Simulation summary

formula & space group & system & theory & defect's formation energy in mid-gap, under the growth that favours it [eV] \\
\hline
Ba$_2$Sb$_2$O$_5$ & Pnma & substitutional nitrogen impurity at the oxygen site & the study of a defect (r²SCAN, against HSE06's band edges) & 2.20 \\
Sr4SnSe2S3 & R-3m & interstitial H & the study of a defect (r²SCAN, against HSE06's band edges) & 1.75 \\
Al3AsP2 & Cc & interstitial H & the study of a defect (r²SCAN+rVV10, against HSE06's band edges) & 1.98 \\
CuI & Pnma & hydrogen interstitial defect & the study of a defect (r²SCAN, against HSE06's band edges) & 1.61 \\